First-principles data

Compound & Space group & Case & Functional & Result \\
\hline
Au$_4$K$_3$ & Immm, no. 71 & (010) slab, slab: large & r2SCAN & r²SCAN ΔE$_{ads}$(H) 0.19 eV; adsorption energy of OOH calculated with the r²SCAN functional 3.229 eV; E$_{ads}$(H) − E$_{ads}$(OOH) (r²SCAN) -3.04 eV \\
CoZrSc$_2$ & Cmcm, no. 63 & (010) slab, slab: large & r2SCAN & r²SCAN ΔE$_{ads}$(H) -1.19 eV; r²SCAN ΔE$_{ads}$(N) -3.07 eV; E$_{ads}$(H) − E$_{ads}$(N) (r2SCAN) 1.88 eV \\
CuZrSi & Pnma, no. 62 & (210) slab & r2SCAN & r²SCAN ΔE$_{ads}$(H) -0.63 eV; adsorption energy of CH$_3$ calculated with the r²SCAN functional 0.36 eV; E$_{ads}$(H) − E$_{ads}$(CH$_3$) (r²SCAN) -0.99 eV \\
CuCo$_3$LuB & P6/mmm, no. 191 & (0001) slab & r2SCAN & r²SCAN ΔE$_{ads}$(H) -0.69 eV; r²SCAN ΔE$_{ads}$(S) -2.51 eV; E$_{ads}$(H) − E$_{ads}$(S) (r2SCAN) 1.82 eV \\
Pd$_5$Si & C2/m, no. 12 & (001) slab, slab: large & r2SCAN & r²SCAN ΔE$_{ads}$(H) -0.48 eV; r²SCAN ΔE$_{ads}$(S) -1.581 eV; E$_{ads}$(H) − E$_{ads}$(S) (r2SCAN) 1.10 eV \\
Ti3Se4 & C2/m & (20-1) surface & r2SCAN & r²SCAN ΔE$_{ads}$(H) 0.48 eV \\
Au$_4$Cr & I4/m, no. 87 & (121) slab & r2SCAN & r²SCAN ΔE$_{ads}$(H) -0.098 eV \\
Co$_2$BiO$_6$ & P-31m, no. 162 & (11-22) slab & r2SCAN & r²SCAN ΔE$_{ads}$(H) -2.19 eV; adsorption energy of CH$_3$ calculated with the r²SCAN functional -0.96 eV; E$_{ads}$(H) − E$_{ads}$(CH$_3$) (r²SCAN) -1.23 eV \\
Pt$_3$Ni$_2$ & I4/mmm, no. 139 & (105) slab, slab: large & r2SCAN & r²SCAN ΔE$_{ads}$(H) -0.51 eV; r²SCAN ΔE$_{ads}$(S) -1.71 eV; E$_{ads}$(H) − E$_{ads}$(S) (r2SCAN) 1.20 eV \\
ε-Cu$_{15}$Si$_4$ & - & (111) slab & r2SCAN & r²SCAN ΔE$_{ads}$(H) -0.55 eV; r²SCAN ΔE$_{ads}$(S) -1.78 eV; E$_{ads}$(H) − E$_{ads}$(S) (r2SCAN) 1.23 eV \\
CuNiSb$_2$ & P-3m1, no. 164 & (10-10) slab & r2SCAN & r²SCAN ΔE$_{ads}$(H) 0.001 eV \\
Pd$_5$B & C2/m, no. 12 & (001) slab, slab: large & r2SCAN & r²SCAN ΔE$_{ads}$(H) -0.47 eV; r²SCAN ΔE$_{ads}$(O) 1.37 eV; E$_{ads}$(H) − E$_{ads}$(O) (r2SCAN) -1.83 eV \\
Au$_3$Pd$_5$ & Cmmm, no. 65 & (221) slab & r2SCAN & r²SCAN ΔE$_{ads}$(H) -0.74 eV; r²SCAN ΔE$_{ads}$(S) -1.742 eV; E$_{ads}$(H) − E$_{ads}$(S) (r2SCAN) 1.00 eV \\
YZr3N4 & C2/m & slab: large & r2SCAN & r²SCAN ΔE$_{ads}$(H) -0.50 eV; r²SCAN ΔE$_{ads}$(N) 0.18 eV; E$_{ads}$(H) − E$_{ads}$(N) (r2SCAN) -0.68 eV \\
NiMoP$_2$ & P6$_3$/mmc, no. 194 & - & r2SCAN & r²SCAN ΔE$_{ads}$(H) -0.64 eV; r²SCAN ΔE$_{ads}$(S) -1.568 eV; E$_{ads}$(H) − E$_{ads}$(S) (r2SCAN) 0.93 eV \\
anti-rutile Ti$_2$N & - & (110) slab & r2SCAN & r²SCAN ΔE$_{ads}$(H) -1.30 eV; adsorption energy of OH calculated with the r²SCAN functional -3.134 eV; E$_{ads}$(H) − E$_{ads}$(OH) (r²SCAN) 1.84 eV \\
NiZr$_2$Ge & P2$_1$/m, no. 11 & (012) slab, slab: large & r2SCAN & r²SCAN ΔE$_{ads}$(H) -1.03 eV \\
BiCo$_{13}$La$_6$ & I4/mcm, no. 140 & (001) slab & r2SCAN & r²SCAN ΔE$_{ads}$(H) -0.78 eV; r²SCAN ΔE$_{ads}$(O) -2.92 eV; E$_{ads}$(H) − E$_{ads}$(O) (r2SCAN) 2.13 eV \\
Pt$_2$LaLi$_3$ & C2/m, no. 12 & (001) slab & r2SCAN & r²SCAN ΔE$_{ads}$(H) -0.58 eV; adsorption energy of CO calculated with the r²SCAN functional -1.483 eV; E$_{ads}$(H) − E$_{ads}$(CO) (r²SCAN) 0.90 eV \\
AlTa$_3$C & Cmcm, no. 63 & (130) slab & r2SCAN & r²SCAN ΔE$_{ads}$(H) -1.25 eV \\
Nb$_3$S$_4$ & P6$_3$/m, no. 176 & (11-20) slab, slab: large & r2SCAN & r²SCAN ΔE$_{ads}$(H) -0.68 eV \\
Bi$_3$Ag & R-3m, no. 166 & (10-17) slab & r2SCAN & r²SCAN ΔE$_{ads}$(H) 0.35 eV; adsorption energy of OOH calculated with the r²SCAN functional 3.843 eV; E$_{ads}$(H) − E$_{ads}$(OOH) (r²SCAN) -3.49 eV \\
MoTaTi & C2/m, no. 12 & (20-1) slab & r2SCAN & r²SCAN ΔE$_{ads}$(H) -1.05 eV; r²SCAN ΔE$_{ads}$(N) -3.19 eV; E$_{ads}$(H) − E$_{ads}$(N) (r2SCAN) 2.142 eV \\
epsilon-SnAg$_3$ & Pmmn, no. 59 & (100) slab & r2SCAN & r²SCAN ΔE$_{ads}$(H) 0.17 eV; r²SCAN ΔE$_{ads}$(Cl) -0.81 eV; E$_{ads}$(H) − E$_{ads}$(Cl) (r2SCAN) 0.98 eV \\